With r2SCAN meta-GGA, we obtain for the recoil ejection of F from the surface of Si(100)-(2×1), with one OH and one H on each dimer, and every OH on the same side of the row, then modified (OH replaced by F: 2.5 per nm²) (kick along the outward normal to the F atom, which has 1 F-Si bond to the surface and lies 0.60 Å below the highest atom, 1.18 nm² cell at 0 K) (remark: this method missed its lab check on differences between elements' cohesive energies) an unrelaxed binding energy of F (cost of removal as a neutral atom, all atoms fixed) of 5.79 eV. With HSE06 on r2SCAN geometries, we obtain for the recoil ejection of SiH2 from the surface of (2×1)-reconstructed Si0.5Ge0.5(100) surface with one H bonded to each dimer atom and 0.8 HCl per nm² added afterward (center-of-mass impulse on SiH2 along the outward normal, with its Si atom 1.84 Å below the highest atom and 2 Si-Si bonds to the substrate, cell area 1.22 nm², T = 0 K) (remark: not checked against measurements) a ΔE for removal of neutral SiH2 to infinity (all atoms frozen) of 5.09 eV.